{"formula": "freestanding (100) film of orthorhombic TiO2 (brookite, space group Pbca) with a thickness of 6 cation layers", "case": "indexed on a 9.2 × 5.4 × 5.1 Å cell, with 1 × (3 O replaced by 2 N) on each face per 28 Å² cell", "xc": "HSE06 on r²SCAN+rVV10 geometries", "remark": "this method missed its lab check; the k-mesh can miss a band edge", "IP (bulk VBM, average of both sides) [eV]": 7.37}
{"formula": "gas-phase electron-impact dissociative ionization Ga(OAc) + e⁻ → OAc⁺ (rearranged) + Ga + 2e⁻", "xc": "B2GP-PLYP-D3(BJ)//ωB97X-D3(BJ)", "remark": "not checked against measurements", "minimum energy thermochemically required for the reaction at 0 K [eV]": 12.34}